{"compound": "α-cristobalite SiO2(101) with 4.9 single silanols per nm²", "system": "band of the rock of CH2 bonded to C and N (mixed with the torsion of OH bonded to Si; C-C stretch of CH2 bonded to two C; the 2nd highest in wavenumber of 4 such; one mode per cell) at the reacting site after the step O-H* + SiMe3(NC4H8) → O-SiMe2(NC4H8)* + CH4, 1.6 nm² cell", "method": "DFT (PBEsol)", "remark": "such values missed their lab check in r2SCAN+rVV10; the product may have lower forms", "harmonic wavenumber [cm-1]": 1045}